First-principles data

crystal & case & method & remark & result \\
\hline
Si(110), with one H on each top Si atom & etch step (*Si)Si(OH)3 + HF(g) → *SiH + SiF(OH)3(g) (HF breaking the last Si-Si back bond; once the site has reacted with 2 H2O), 1.25 nm² cell & HSE06-D3(BJ)//r²SCAN+rVV10 & its k-points omit Γ, so the gap may be too wide; may include the relief of strain in an etched pit & theoretical gap of the thin slab with its surface states (after the step, with any gaseous product gone) 2.55 eV; highest occupied level of the slab (after the step, with any gaseous product gone, relative to vacuum) -5.58 eV; lowest unoccupied level of the slab (after the step, with any gaseous product gone, relative to vacuum) -3.02 eV \\
α-cristobalite SiO$_{2}$(101) at a hydroxyl coverage of 4.9 nm⁻² (one OH per silanol Si) & reaction Ga-O-H* + GaMe3 → Ga-O-GaMe2* + CH4 (next cycle's ligand exchange; following O-H* + GaMe3 → O-GaMe2* + CH4 and then O-GaMe2* + H2O → O-GaMe(OH)* + CH4 and then O-GaMe(OH)* + H2O → O-Ga(OH)2* + CH4; the grafted Ga is bonded to one O and one OH of the surface), calculated in a cell of 1.63 square nanometers & HSE06-D3(BJ)//r²SCAN+rVV10 & the starting surface has a lower form & theoretical gap of the thin slab with its surface states (before the step) 7.13 eV; highest occupied level of the slab (before the step, relative to vacuum) -8.66 eV; lowest unoccupied level of the slab (before the step, relative to vacuum) -1.53 eV; theoretical gap of the thin slab with its surface states (at the transition state) 5.51 eV; theoretical gap of the thin slab with its surface states (after the step, with any gaseous product gone) 5.96 eV; highest occupied level of the slab (after the step, with any gaseous product gone, relative to vacuum) -7.35 eV \\